Crystal  Symmetry  observed  Functional  DOS within ~0.4 eV of E$_F$ [states/eV per atom]  Spin polarisation in the vicinity of the Fermi level [%]  Largest local spin magnetic moment μ$_{spin}$ [μ_B]
cubic perovskite SrFeO3  Pm-3m  ordered moment 2.7 μB (cubic perovskite, for Fe, spiral order, near-stoichiometric oxygen)  HSE06  0.080  98.74  3.638